With MACE-MPA-0 (machine-learned potential), we obtain for PbHgS2 in R-3m a volume of 23.9 Å³ per atom.